DFT results

Compound; System; Theory; Remark; Result
second transition state in the aqueous cleavage of the Si-N bond of Si(OH)2-NH in the ring Si(OH)2NH(SiH2NH) (a cluster model of silicon nitride) by water (helped by H3PO4); "3 further explicit waters, etchant at 1 mol/L, associative path; at this point: 2 H transfers"; ωB97M-V/SMD//B3LYP-D4; -; "Wiberg bond order (WBO) of the silicon–nitrogen bond to the leaving group 0.61; net atomic charge of the silicon centre from intrinsic atomic orbitals 1.84 e; charge of the departing N atom in the intrinsic atomic orbital basis -1.12 e"
first transition state for cleavage of the Si-N bond in the silicon nitride cluster model Si(NH2)(OH)2-NHSiH3 by aqueous H2PO4⁻; "3 further explicit waters, etchant at 1 mol/L, associative path; at this point: Si-O forms"; ωB97M-V/SMD//B3LYP-D4; -; "Wiberg bond order (WBO) of the silicon–nitrogen bond to the leaving group 0.82; net atomic charge of the silicon centre from intrinsic atomic orbitals 1.85 e; charge of the departing N atom in the intrinsic atomic orbital basis -1.18 e; forming-bond Si–O Wiberg index 0.17"
second transition state in the aqueous cleavage of the Si-N bond of Si(OPO(OH)2)(OH)2-NHSiH3 (a cluster model of nitride in phosphoric acid) by H2F3⁻; "3 further explicit waters, etchant at 1 mol/L, associative path; at this point: Si-N breaks"; ωB97M-V/SMD//B3LYP-D4; -; "Wiberg bond order (WBO) of the silicon–nitrogen bond to the leaving group 0.07; net atomic charge of the silicon centre from intrinsic atomic orbitals 1.99 e; charge of the departing N atom in the intrinsic atomic orbital basis -1.01 e"
third intermediate in the aqueous cleavage of the Si-N bond of Si(OSiH3)(NH2)2-NHSiH3 (a cluster model of silicon oxynitride) by HF with HCl; "3 further explicit waters, etchant at 1 mol/L, its parts already together, associative path; at this point: adduct"; ωB97M-V/SMD//B3LYP-D4; -; "Wiberg bond order (WBO) of the silicon–nitrogen bond to the leaving group 0.48; net atomic charge of the silicon centre from intrinsic atomic orbitals 1.81 e; charge of the departing N atom in the intrinsic atomic orbital basis -0.94 e; Si-F WBO (newly formed bond) 0.51"
first transition state in the aqueous cleavage of the Si-N bond of Si(OSiH3)(NH2)2-NHSiH3 (a cluster model of silicon oxynitride) by HF with HCl; "3 further explicit waters, etchant at 1 mol/L, its parts already together, associative path; at this point: Si-F forms and 4 H transfers"; ωB97M-V/SMD//B3LYP-D4; -; "Wiberg bond order (WBO) of the silicon–nitrogen bond to the leaving group 0.82; net atomic charge of the silicon centre from intrinsic atomic orbitals 1.80 e; charge of the departing N atom in the intrinsic atomic orbital basis -1.19 e; forming-bond Si–F Wiberg index 0.14"
the third transition state in the aqueous cleavage of the Si-N bond of Si(NH2)3-NH2 (a cluster model of silicon nitride) by OH⁻; "1 further explicit water, etchant at 1 mol/L, associative path; at this point: Si-N breaks"; ωB97M-V/SMD//B3LYP-D4; -; "Wiberg bond order (WBO) of the silicon–nitrogen bond to the leaving group 0.13; net atomic charge of the silicon centre from intrinsic atomic orbitals 1.77 e; charge of the departing N atom in the intrinsic atomic orbital basis -0.86 e"
fifth transition state in the aqueous cleavage of the Si-N bond of Si(NH2)2(OH)-NHSiH3 (a cluster model of silicon nitride) by H3PO4; "6 further explicit waters, etchant at 1 mol/L, associative path; at this point: 2 H transfers"; ωB97M-V/SMD//B3LYP-D4; -; "Wiberg bond order (WBO) of the silicon–nitrogen bond to the leaving group 0.58; net atomic charge of the silicon centre from intrinsic atomic orbitals 1.74 e; charge of the departing N atom in the intrinsic atomic orbital basis -1.10 e"
intermediate II of the aqueous-phase cleavage of Si–N in Si(OH)3–NHSiH3 (silicon nitride cluster) by the F⁻ anion; "4 further explicit waters, etchant at 1 mol/L, associative path; at this point: adduct"; ωB97M-V/SMD//B3LYP-D4; -; "Wiberg bond order (WBO) of the silicon–nitrogen bond to the leaving group 0.40; net atomic charge of the silicon centre from intrinsic atomic orbitals 1.89 e; charge of the departing N atom in the intrinsic atomic orbital basis -0.94 e; Si-F WBO (newly formed bond) 0.50"
intermediate on the aqueous pathway for Si–N bond cleavage by H3PO4 plus H3O⁺ in the Si(CH2SiH3)(OH)2–NHSiH3 cluster representing SiCN; "3 further explicit waters, etchant at 1 mol/L, its parts already together, associative path; at this point: adduct"; ωB97M-V/SMD//B3LYP-D4; -; "Wiberg bond order (WBO) of the silicon–nitrogen bond to the leaving group 0.41; net atomic charge of the silicon centre from intrinsic atomic orbitals 1.74 e; charge of the departing N atom in the intrinsic atomic orbital basis -0.93 e"
second Si–N cleavage intermediate of Si(OH)3-NHSiH3 (SiN_x cluster model) in water with OH⁻ as the attacking species; "2 further explicit waters, etchant at 1 mol/L, associative path; at this point: adduct"; ωB97M-V/SMD//B3LYP-D4; -; "Wiberg bond order (WBO) of the silicon–nitrogen bond to the leaving group 0.36; net atomic charge of the silicon centre from intrinsic atomic orbitals 1.85 e; charge of the departing N atom in the intrinsic atomic orbital basis -0.96 e"
first transition state for cleavage of the Si-N bond in the silicon nitride cluster model Si(OH)3-NHSiH3 by aqueous HF2⁻; "1 further explicit water, etchant at 1 mol/L, associative path; at this point: Si-F forms"; ωB97M-V/SMD//B3LYP-D4; -; "Wiberg bond order (WBO) of the silicon–nitrogen bond to the leaving group 0.76; net atomic charge of the silicon centre from intrinsic atomic orbitals 1.87 e; charge of the departing N atom in the intrinsic atomic orbital basis -1.20 e; forming-bond Si–F Wiberg index 0.21"
the fourth transition state in the aqueous cleavage of the Si-N bond of Si(NHSiH3)(NH2)2-NHSiH3 (a cluster model of silicon nitride) by H2F3⁻; "3 further explicit waters, etchant at 1 mol/L, associative path; at this point: H transfer"; ωB97M-V/SMD//B3LYP-D4; -; "Wiberg bond order (WBO) of the silicon–nitrogen bond to the leaving group 0.54; net atomic charge of the silicon centre from intrinsic atomic orbitals 1.80 e; charge of the departing N atom in the intrinsic atomic orbital basis -1.04 e"
first transition state for cleavage of the Si-N bond in the silicon nitride cluster model SiF3-NHSiH3 by aqueous OH⁻; "4 further explicit waters, etchant at 1 mol/L, associative path; at this point: Si-O forms and H transfer"; ωB97M-V/SMD//B3LYP-D4; the vibrations don't confirm a saddle; "Wiberg bond order (WBO) of the silicon–nitrogen bond to the leaving group 0.88; net atomic charge of the silicon centre from intrinsic atomic orbitals 2.05 e; charge of the departing N atom in the intrinsic atomic orbital basis -1.24 e; forming-bond Si–O Wiberg index 0.05"
initial intermediate of acidic (H3O⁺) hydrolysis of the Si-N bond in the silicon nitride cluster SiF3-NHSi(OH)3 in water; "3 further explicit waters, etchant at 1 mol/L, associative path; at this point: adduct"; ωB97M-V/SMD//B3LYP-D4; -; "Wiberg bond order (WBO) of the silicon–nitrogen bond to the leaving group 0.78; net atomic charge of the silicon centre from intrinsic atomic orbitals 2.01 e; charge of the departing N atom in the intrinsic atomic orbital basis -1.22 e; Si-O WBO (newly formed bond) 0.36"
first transition state for Si-N bond cleavage in the silicon nitride cluster model SiF3-N(SiH3)2 by H3PO4 in water; "6 further explicit waters, etchant at 1 mol/L, associative path; at this point: Si-O forms and H transfer"; ωB97M-V/SMD//B3LYP-D4; -; "Wiberg bond order (WBO) of the silicon–nitrogen bond to the leaving group 0.81; net atomic charge of the silicon centre from intrinsic atomic orbitals 2.02 e; charge of the departing N atom in the intrinsic atomic orbital basis -1.34 e; forming-bond Si–O Wiberg index 0.15"
sixth transition state in the aqueous cleavage of the Si-N bond of Si(CH3)(NH2)2-NHSiH3 (a cluster model of SiCN) by HF2⁻ with NH4⁺; "3 further explicit waters, etchant at 1 mol/L, its parts already together, associative path; at this point: Si-N breaks"; ωB97M-V/SMD//B3LYP-D4; -; "Wiberg bond order (WBO) of the silicon–nitrogen bond to the leaving group 0.17; net atomic charge of the silicon centre from intrinsic atomic orbitals 1.77 e; charge of the departing N atom in the intrinsic atomic orbital basis -0.97 e"
sixth transition state in the aqueous cleavage of the Si-N bond of Si(NH2)2(OH)-N(SiH3)2 (a cluster model of silicon nitride) by HF2⁻ with NH4⁺; "3 further explicit waters, etchant at 1 mol/L, its parts already together, associative path; at this point: Si-N breaks"; ωB97M-V/SMD//B3LYP-D4; -; "Wiberg bond order (WBO) of the silicon–nitrogen bond to the leaving group 0.10; net atomic charge of the silicon centre from intrinsic atomic orbitals 1.88 e; charge of the departing N atom in the intrinsic atomic orbital basis -1.17 e"
second saddle point for aqueous scission of the Si-N bond in Si(NHSiH3)(OH)2-NHSiH3 by HF in the presence of HCl (silicon nitride cluster model); "3 further explicit waters, etchant at 1 mol/L, its parts already together, associative path; at this point: Si-N breaks"; ωB97M-V/SMD//B3LYP-D4; -; "Wiberg bond order (WBO) of the silicon–nitrogen bond to the leaving group 0.14; net atomic charge of the silicon centre from intrinsic atomic orbitals 1.91 e; charge of the departing N atom in the intrinsic atomic orbital basis -1.00 e"
second saddle point along the path for aqueous-phase Si–N cleavage by OH⁻ in a Si(NH2)2F–NHSiH3 cluster representing silicon nitride; "6 further explicit waters, etchant at 1 mol/L, associative path; at this point: H transfer"; ωB97M-V/SMD//B3LYP-D4; -; "Wiberg bond order (WBO) of the silicon–nitrogen bond to the leaving group 0.49; net atomic charge of the silicon centre from intrinsic atomic orbitals 1.79 e; charge of the departing N atom in the intrinsic atomic orbital basis -1.05 e"
first TS in the aqueous-phase, NH3-promoted hydrolysis of the Si-N bond of SiCN modeled as the cluster Si(CH3)2(NH2)-NHSiH3; "3 further explicit waters, etchant at 1 mol/L, associative path; at this point: Si-O forms and H transfer"; ωB97M-V/SMD//B3LYP-D4; -; "Wiberg bond order (WBO) of the silicon–nitrogen bond to the leaving group 0.81; net atomic charge of the silicon centre from intrinsic atomic orbitals 1.60 e; charge of the departing N atom in the intrinsic atomic orbital basis -1.16 e; forming-bond Si–O Wiberg index 0.07"
first transition state in the aqueous cleavage of the Si-N bond of Si(NH2)2-NH in the ring Si(NH2)2NH(SiH2NH)3 (a cluster model of silicon nitride) by HF with H3O⁺; "3 further explicit waters, etchant at 1 mol/L, its parts already together, associative path; at this point: Si-O forms"; ωB97M-V/SMD//B3LYP-D4; -; "Wiberg bond order (WBO) of the silicon–nitrogen bond to the leaving group 0.85; net atomic charge of the silicon centre from intrinsic atomic orbitals 1.76 e; charge of the departing N atom in the intrinsic atomic orbital basis -1.19 e; forming-bond Si–O Wiberg index 0.14"
intermediate, Si-N cleavage in Si(NH2)3-NH2 by H3PO4 (aq), SiN_x cluster model; "2 further explicit waters, etchant at 1 mol/L, associative path; at this point: adduct"; ωB97M-V/SMD//B3LYP-D4; -; "Wiberg bond order (WBO) of the silicon–nitrogen bond to the leaving group 0.44; net atomic charge of the silicon centre from intrinsic atomic orbitals 1.74 e; charge of the departing N atom in the intrinsic atomic orbital basis -0.76 e; Si-O WBO (newly formed bond) 0.63"
third transition state in the aqueous cleavage of the Si-N bond of Si(OSiH3)2(NH2)-NHSiH3 (a cluster model of silicon oxynitride) by H3PO4 with H3O⁺; "3 further explicit waters, etchant at 1 mol/L, its parts already together, associative path; at this point: Si-N breaks"; ωB97M-V/SMD//B3LYP-D4; -; "Wiberg bond order (WBO) of the silicon–nitrogen bond to the leaving group 0.14; net atomic charge of the silicon centre from intrinsic atomic orbitals 1.91 e; charge of the departing N atom in the intrinsic atomic orbital basis -0.98 e"